Simulation summary

With r2SCAN+rVV10, we obtain for a single Hf adatom at a close-packed step on vicinal Au(100) (remark: this method missed its lab check on metal adatoms; one such structure, met by chance) an adsorption energy referenced to the free atom, for the incorporated or reconstructed state of -8.445 eV.

Calculations on Sn at the Σ3 (112) symmetric tilt boundary with a [11̄0] tilt axis in fcc rhodium (Rh-site substitution, solute areal density 5.65 nm⁻²) with r2SCAN + Landauer transport (remark: this method missed its lab check on pure metals' clean boundaries; may not be converged) yield an impurity-induced excess boundary resistance (resistance × area) of 0.306 fΩ m², an area-normalized resistance of 0.673 fΩ m², an average probability of electron reflection of 60.9 % and a ballistic Landauer conductance per unit area of 0.9048 ×10¹⁵ S/m².

With G0W0@ωB97X-D3(BJ)//ωB97X-D3(BJ), we obtain for gaseous Rh(PF3)3 (name: tris(trifluorophosphine)rhodium) (remark: not checked against measurements) a binding energy of occupied level 1, counted from the highest, with levels of like energy grouped of 8.2 eV, a binding energy of occupied level 2, counted from the highest, with levels of like energy grouped of 9.1 eV, a binding energy of occupied level 3, counted from the highest, with levels of like energy grouped of 9.4 eV, a binding energy of occupied level 4, counted from the highest, with levels of like energy grouped of 9.9 eV, a binding energy of occupied level 5, counted from the highest, with levels of like energy grouped of 10.2 eV and a binding energy of occupied level 6, counted from the highest, with levels of like energy grouped of 10.7 eV.

Calculations on (Sr, Ge) co-doped layered hexagonal AlN with 8.33% Sr and 8.33% Ge on the cation sites, layers held flat (no applied stress, one SQS realization with cell contents Al₄₀Sr₄Ge₄N₄₈) with r2SCAN+rVV10 yield an effective number of nearest neighbors of N of 4.1 and an average bond length of N of 1.959 Å.

Calculations on Mg_Hf in ferroelectric orthorhombic hafnium(IV) oxide (spin state with total moment 1 μB for defect charge -1 and 0 μB for defect charge -2) with HSE06 hybrid DFT (remark: one charge is never the lowest (negative U)) yield a (-2/-1) double acceptor level above the valence band of 1.13 eV and a (-2/-1) double acceptor level below the conduction band of 4.96 eV.

Calculations on the etch step *SbH + HBr(g) → Br (on 1 Ga) + *SbH-H (HBr splitting its H-Br bond; once the site has reacted with 1 HBr) on clean (110) facet of GaSb (A_cell = 1.58 nm²) with r2SCAN+rVV10 (remark: not checked against measurements; a barrierless path may exist) yield a barrier height ΔE‡ above the adsorbed pre-reaction complex of 0.67 eV, a transition-state energy minus the sum of the isolated reactant energies of -0.08 eV and an Ea (reverse) of 0.57 eV.

Calculations on a C atom (in C4H10AlO; bonded to 3 H and Al) of the adsorbed product of the step AlMe2(OiPr) → AlMe(OiPr)* + Me* on clean Cu(111) (1.14 nm⁻² coverage) with r2SCAN ΔSCF on r2SCAN+rVV10 geometries (remark: not checked against measurements; the product may have lower forms; the hole is probably overscreened in this small cell) yield a ΔBE (C 1s, adsorbate-free surface WF added) vs. C bonded to 3 H and Al in the gas-phase DMAI monomer, AlMe2(OiPr) of -1.08 eV and a final-state (screening) part of the C 1s shift (relative to C bonded to 3 H and Al in gaseous AlMe2(OiPr), after adding the adsorbate-free surface's work function) of -1.94 eV.

Calculations on F-43m GaSb with [Si_Sb] = 1.1×10²¹ cm⁻³ (6.25% of Sb sites) (periodically arranged neutral impurities, cell dimensions from r2SCAN+rVV10 for the undoped crystal, no spin-orbit interaction) with r2SCAN meta-GGA (remark: not checked against measurements) yield an energy separation of the L valley from the lowest conduction band minimum in the undoped crystal of 0.195 eV, a dopant-induced change in the L-valley offset from the conduction band edge of -0.020 eV, an undoped-host conduction valley offset from the CBM at 0.81 along Γ→X of 0.559 eV and a (EΔ − Ec)_doped − (EΔ − Ec)_undoped for the conduction valley at k = 0.81 ΓX of -0.030 eV.

With r2SCAN meta-GGA, we obtain for C migration by the interstitial mechanism in TiAlN2 (I41/amd) (at rest C takes a site of N and pushes that atom out, at the highest saddle for diffusion in three dimensions, C next to 2 N and 1 Al and 1 Ti) a q_Bader(C) of -1.00 e and a carbon atomic volume V from Bader partitioning of 8.6 Å3.

With HSE06 hybrid DFT, we obtain for wz-ZnO:Na,Y with 16.7% Na and 16.7% Y as percentages of all cation sites (no applied stress, one SQS realization with cell contents Zn₃₂Na₈Y₈O₄₈) (remark: not checked against measurements) a unit-cell dimension a of 3.418 Å and a c-axis lattice constant of 5.202 Å.

With HSE06 on r2SCAN geometries, we obtain for an O atom (bonded to 3 In and 1 Zn; 2.66 Å from the defect) at an O vacancy holding one H (charge +1; as H on metal; the missing O was bonded to 1 Ga and 3 Zn; nearest metals Ga at 1.8 Å, Zn at 2.1 Å, Zn at 2.4 Å, Zn at 2.5 Å and In at 3.2 Å) in amorphous mixed oxide of indium, gallium and zinc in the atomic proportions 3:2:1 (remark: such values missed their lab check; a learned potential made the glass) a C_Q(¹⁷O) of -3.10 MHz.

With harmonic transition-state theory on rev-vdW-DF2, we obtain for the reaction step from WCl₅* and Si(CH₃)₃* to WCl₄* and SiCl(CH₃)₃* on the W(110) facet (remark: this method missed its lab check on barriers; only an estimate, as no saddle converged) a log10(kf/s⁻¹) at 200 °C, per site at unit coverages of -10.4, a log10(kf/s⁻¹) at 300 °C, per site at unit coverages of -5.8, a log10(kf/s⁻¹) at 400 °C, per site at unit coverages of -2.5 and a log10 kb (s⁻¹ per site, unit coverages) at 300 °C of -1.4.